First-principles data

Within r2SCAN meta-GGA, the Hf-Ta-Re compound HfTaRe2 (Fm-3m, No. 225) is found to have a ρ of 18.18 g/cc, a formation energy with respect to competing phases of 7 meV atom⁻¹, an E_coh of 7.79 eV/atom and a DOS at E_F of 0.54 per eV per atom. Within r2SCAN meta-GGA, K3MoO3(PO4) (C2/m) is found to have a ρ of 3.21 g/cc, a formation energy with respect to competing phases of -17 meV atom⁻¹ and an E_coh of 5.00 eV/atom. VCoSi (Pnma) was studied in r2SCAN meta-GGA, where its ρ equals 6.50 g/cc. Measurements on H2O2 (P41212) find a density of 1.6434 g/cm³ (solid, 268.7 K). Within r²SCAN+D4, H2O2 (P41212, No. 92) is found to have a ρ of 1.90 g/cc and a formation energy with respect to competing phases of 264 meV atom⁻¹. In the lab, NaSbSe2 (β, NaCl type, high-temperature modification, Fm-3m) shows a density of 4.68 g/cm³ (directly measured, not X-ray density). NaSbSe2 (R-3m) was studied in r2SCAN meta-GGA, where its ρ equals 4.86 g/cc, its formation energy with respect to competing phases equals 33 meV atom⁻¹ and its E_coh equals 2.89 eV/atom. LiGeBr3 (R3c) was studied in r2SCAN meta-GGA, where its ρ equals 3.62 g/cc, its formation energy with respect to competing phases equals 21 meV atom⁻¹ and its E_coh equals 2.92 eV/atom. Mg3Ga2As4 (magnesium gallium arsenide) (P-3m1, No. 164) was studied in r²SCAN+rVV10, where its ρ equals 4.20 g/cc, its E_coh equals 3.05 eV/atom and its DOS at E_F equals 0.172 per eV per atom. Within r2SCAN meta-GGA, LuAlF6 (lutetium aluminum fluoride) (Pca21, No. 29) is found to have a ρ of 4.65 g/cc, a formation energy with respect to competing phases of 111 meV atom⁻¹ and an E_coh of 5.67 eV/atom.